Calculated properties

At the HSE06+SOC level, the In0.625Al0.375As0.875P0.125/In0.875Al0.125P heterojunction (substrate: InP(001)) shows a conduction band offset (second layer relative to the first layer) of 0.071 eV, a valence band offset (first layer relative to the second layer) of 0.242 eV, a calculated energy gap of the first layer of 1.259 eV and a calculated energy gap of the second layer of 1.573 eV.

According to r²SCAN+rVV10 with HSE06 band edges, HfSe3(001) [P2_1/m] covered by ThOS(001) [P4/nmm] has a valence band offset (film relative to the substrate) of -0.85 eV and a conduction band offset (film relative to the substrate) of 0.17 eV.

According to r²SCAN+rVV10 with HSE06 band edges, the Nb3Sn(100) [Pm-3n]/BeS(100) [F-43m] interface (remark: this method failed a lab check: a barrier's change between two metals on one substrate) has an electron Schottky barrier of 1.52 eV and a hole Schottky barrier of 2.56 eV.

According to r²SCAN with HSE06 band edges, the MoSi2/Si(110) metal-semiconductor junction, with interfacial Zn (remark: this method failed its lab check) has an electron Schottky barrier of 0.61 eV and a hole Schottky barrier of 0.51 eV.

At the r2SCAN level, Nb3Pt on amorphous Al2O3 (remark: a learned potential made the glass; this method failed a lab check: effective work function on HfO₂) shows a gate electrode EWF of 3.985 eV.

According to r²SCAN+rVV10, Pm-3m LaB6(111) on P4/nmm BaHfN2(001) (remark: this method failed a lab check: work of separation) has an ideal work of separation (W_sep) of 0.58 J m-2.

According to r2SCAN, In-doped TiSi(010)/Si(110) interface (In on Si site) (0.8×10¹⁴ cm⁻²) (remark: an idealized interface; this method failed its lab check) has a change in n-type Schottky barrier height (doped − undoped) of 0.04 eV.

At the r²SCAN+rVV10 level, BeS(100) [F-43m] on LiNbO2(0001) [P6_3/mmc] shows an ideal work of separation (W_sep) of 1.58 J m-2, a minimum atom–atom distance between film and substrate of 1.56 Å and an interface dipole barrier of 3.43 eV.

According to r²SCAN+rVV10, monolayer SnO contacted by TaC(100) has a rigid work of separation of 0.715 J m-2, an interlayer distance of 2.984 Å, a work function Φ of the contact of 3.624 eV and a change in vacuum level upon adsorption of the 2D material of -0.179 eV.

According to r²SCAN+rVV10, MoO2(001) [P4_2/mnm] on GeS(001) [Pnma] has a minimum atom–atom distance between film and substrate of 1.86 Å and an interface dipole barrier of -0.10 eV.

At the a dielectric-dependent hybrid+SOC level, the β-Al0.75In0.5Ga0.75O3/β-In0.25Ga1.75O3 heterojunction (substrate: β-Al0.5Ga1.5O3(010)) shows a conduction band offset (second layer relative to the first layer) of -0.149 eV, a calculated energy gap of the first layer of 4.937 eV and a calculated energy gap of the second layer of 4.894 eV.

According to r²SCAN+rVV10, Zr3GeO8(103) [I-42m] on NiAl(110) [Pm-3m] (remark: an idealized interface; this method failed its lab check) has a relaxed-ion inverse interface capacitance of 0.5 m²/F and a relaxed-ion equivalent oxide thickness change ΔEOT of 0.2 Å.

According to r²SCAN+rVV10, AuZn(100) [Pm-3m] on CdS(11-20) [P6_3mc] has a minimum atom–atom distance between film and substrate of 2.27 Å and an interface dipole barrier of -0.75 eV.

At the r2SCAN level, the NiAs/c-BN(001) metal-semiconductor junction shows an interface energy E_int of 4.47 J m-2.

According to r²SCAN+rVV10, the Au(001)/Al2SiO5(001) interface (remark: this method failed a lab check: a work of adhesion's change between two substrates) has a separation work of 0.73 J m-2, a min(W_sep, 2γ_metal) of 0.73 J m-2 and an equilibrium contact angle of 119 deg.

According to r²SCAN+rVV10, SiC2N4(100) [Pn-3m] (distorted by relaxation) on phosphorene (remark: an idealized interface; this method failed its lab check) has a frozen-ion inverse interfacial capacitance of -2.7 m²/F and a clamped-ion EOT penalty of -0.9 Å.